DFT results

According to LDA, CuPt₇ [Fm3̄m, no. 225] has a density of electronic states g(E) within roughly 0.2 eV on either side of the Fermi level of 1.131 states/eV per atom.
According to PBEsol, Al₂In₂NAs₃ [Amm2, no. 38] ([100]–[001] shear strain: +2.25%) (remark: doubtful: the average over energy may be far from the value at the Fermi level itself, and can even change the other way) has a density of electronic states g(E) within roughly 0.2 eV on either side of the Fermi level of 0.128 states/eV per atom.
At the PBEsol+SOC level, V₂Ta [Fd3̄m, no. 227] (with the lattice vectors of TaMo₂) shows a density of electronic states g(E) within roughly 0.2 eV on either side of the Fermi level of 1.757 states/eV per atom.
According to v2-sregTM, Au3CuIn2 [P3m1] (on the lattice of Au3AgIn2) has a density of electronic states g(E) within roughly 0.2 eV on either side of the Fermi level of 0.341 states/eV per atom.
At the PBEsol level, LiSc₂Mg₂ [I4/mmm, no. 139] ((100) in-plane biaxial strain of +3%) shows a density of electronic states g(E) within roughly 0.2 eV on either side of the Fermi level of 1.084 states/eV per atom, an E(ε) − E(0) of 7.239 meV atom⁻¹ and a mean in-plane normal stress in the tension-positive convention of 1.744 GPa.
At the MGGAC level, PtCo₅MoTa [P4/mmm, no. 123] shows a density of electronic states g(E) within roughly 0.2 eV on either side of the Fermi level of 0.449 states/eV per atom, a spin polarization ratio near the Fermi energy of 11.18 % and a largest atomic spin magnetic moment of 0.755 μB.
According to AM05, Pb₂Pd₂Y [I4/mmm, no. 139] has a density of electronic states g(E) within roughly 0.2 eV on either side of the Fermi level of 0.561 states/eV per atom.
At the WC level, Ni₂PtFeMn₂ [P4mm, no. 99] shows a density of electronic states g(E) within roughly 0.2 eV on either side of the Fermi level of 0.781 states/eV per atom, a spin polarization ratio near the Fermi energy of -37.51 % and a largest atomic spin magnetic moment of 3.360 μB.
According to PBEsol, AlBa₂O₄ [I4/mmm, no. 139] (with the lattice vectors of Ba₂InO₄) has a density of electronic states g(E) within roughly 0.2 eV on either side of the Fermi level of 0.961 states/eV per atom.
According to PBEsol, W₇Nb [P4/mmm, no. 123] has a density of electronic states g(E) within roughly 0.2 eV on either side of the Fermi level of 0.374 states/eV per atom.
At the r2SCAN-L level, Ga₃PAs₂ [Immm, no. 71] shows a density of electronic states g(E) within roughly 0.2 eV on either side of the Fermi level of 0.525 states/eV per atom.
At the r2SCAN level, Cu₃Mo₄ [Fmmm, no. 69] (with the lattice vectors of Mo₄Ag₃) shows a density of electronic states g(E) within roughly 0.2 eV on either side of the Fermi level of 0.786 states/eV per atom.
According to MS-PBEl, Pd₆Mg₂B [Fm3̄m, no. 225] (uniaxial strain ε = -1.5% along [110]) has a density of electronic states g(E) within roughly 0.2 eV on either side of the Fermi level of 0.420 states/eV per atom, an E(ε) − E(0) of 1.810 meV atom⁻¹ and a uniaxial tensile stress (negative in compression) of -2.652 GPa.
At the BEEF-vdW level, Co2FeSi [Fm-3m] shows a density of electronic states g(E) within roughly 0.2 eV on either side of the Fermi level of 0.973 states/eV per atom, a ⟨vF⟩ of 2.423 10⁵ m/s, a spin polarization ratio near the Fermi energy of -63.75 %, a polycrystalline shear modulus in the Voigt-Reuss-Hill approximation of 91.03 GPa, a Young's modulus (Voigt–Reuss–Hill average) of 236.7 GPa and an elastic stiffness constant C11 of 266.4 GPa.
According to PBEsol, PdPtFe₆ [Fm3̄m, no. 225] has a density of electronic states g(E) within roughly 0.2 eV on either side of the Fermi level of 1.101 states/eV per atom, a spin polarization ratio near the Fermi energy of -57.84 %, a polycrystalline shear modulus in the Voigt-Reuss-Hill approximation of 45.15 GPa, a Young's modulus (Voigt–Reuss–Hill average) of 124.9 GPa, an elastic stiffness constant C11 of 198.9 GPa and an elastic stiffness constant C12 of 167.2 GPa.
According to LDA (VWN), Ni2Mo2Si3Ge [P4mm] has a density of electronic states g(E) within roughly 0.2 eV on either side of the Fermi level of 0.743 states/eV per atom.
At the HSE12s level, Pd₂Pt₂Ca₂P₃ [I4̄m2, no. 119] shows a density of electronic states g(E) within roughly 0.2 eV on either side of the Fermi level of 0.229 states/eV per atom.
According to PBEsol, Mn₂KH₇ [Cmmm, no. 65] has a density of electronic states g(E) within roughly 0.2 eV on either side of the Fermi level of 0.303 states/eV per atom, a spin polarization ratio near the Fermi energy of -45.42 % and a largest atomic spin magnetic moment of 2.423 μB.
According to LDA, FeB-type manganese monoboride [Pnma, no. 62] ((010) in-plane biaxial strain of +0.75%) has a density of electronic states g(E) within roughly 0.2 eV on either side of the Fermi level of 0.757 states/eV per atom, a spin polarization ratio near the Fermi energy of 36.36 % and a largest atomic spin magnetic moment of 1.769 μB.
According to PBEsol, Ni₄HfS₄ [I4̄2m, no. 121] has a density of electronic states g(E) within roughly 0.2 eV on either side of the Fermi level of 0.813 states/eV per atom, a polycrystalline shear modulus in the Voigt-Reuss-Hill approximation of 30.13 GPa, a Young's modulus (Voigt–Reuss–Hill average) of 83.31 GPa, an elastic stiffness constant C11 of 159.2 GPa, an elastic stiffness constant C12 of 88.47 GPa and an elastic stiffness constant C13 of 103.6 GPa.
At the LDA level, Ga₅NiPdSr [Imm2, no. 44] shows a density of electronic states g(E) within roughly 0.2 eV on either side of the Fermi level of 0.300 states/eV per atom.
According to PBEsol, ScHfP2 [R-3m] has a density of electronic states g(E) within roughly 0.2 eV on either side of the Fermi level of 0.351 states/eV per atom, a ⟨vF⟩ of 6.784 10⁵ m/s, a polycrystalline shear modulus in the Voigt-Reuss-Hill approximation of 80.14 GPa, a Young's modulus (Voigt–Reuss–Hill average) of 199.0 GPa, an elastic stiffness constant C11 of 230.8 GPa and an elastic stiffness constant C12 of 63.65 GPa.
At the LDA level, Cd₂Ge₃ [C2/m, no. 12] shows a density of electronic states g(E) within roughly 0.2 eV on either side of the Fermi level of 0.442 states/eV per atom.
According to HISS, Ti₃AsO₂ [P3̄m1, no. 164] (with the lattice vectors of Ti₃PO₂) has a density of electronic states g(E) within roughly 0.2 eV on either side of the Fermi level of 0.512 states/eV per atom.